At the transition-state theory on ωB97M-V//r2SCAN+rVV10 level, tetrakis(dimethylamido)hafnium adsorbed on a full inhibitor layer of butyl(dimethylamino)dimethylsilane (bound by SiMe2(nBu)(NMe2) + H* → SiC6H15* + C2H7N; 2.5 per nm²) on OH-terminated amorphous HfO2 (6.7 OH nm⁻²) (1.19 nm² of surface per supercell) (remark: not checked against measurements; one patch of a glass that a learned potential made; with estimated vibrations) shows a lg(k_des/s⁻¹), molecular desorption, T = 150 °C of 10.3 and a lg(k_des/s⁻¹), molecular desorption, T = 250 °C of 12.0.

According to transition-state theory on r2SCAN+rVV10, bis(ethylcyclopentadienyl)ruthenium adsorbed on a full inhibitor layer of methanesulfonic acid (bound by MeSO3H → CH3SO3* + ½ H2; 5.6 per nm²) on bare TiN(100) slab (1.78 nm² surface unit cell, gas-phase pressure of 10 Pa) (remark: not checked against measurements; with estimated vibrations) has a log₁₀ of the equilibrium fractional surface coverage of the undissociated molecule at 250 °C, reactions excluded of -8.7.

According to transition-state theory on optB88-vdW//r2SCAN+rVV10, the reaction O-H* + Ru(EtCp)2 → O-Ru(EtCp)* + EtCpH (Ru(EtCp)2 = bis(ethylcyclopentadienyl)ruthenium) at a full inhibitor layer of phenylphosphonic acid (bound by PhPO3H2 + OH* → PC6H6O3* + H2O; 3.4 per nm²) on OH-terminated amorphous SiO2 (4.1 OH nm⁻²) (1.45 nm² surface unit cell, gas-phase pressure of 10 Pa) (remark: not checked against measurements; a structure isn't fully relaxed; from a constrained structure, not a true saddle; one patch of a glass that a learned potential made; the slab has a lower form; with estimated vibrations) has a lg(k/s⁻¹) for the reaction starting from the adsorbed state, 250 °C of -86.0.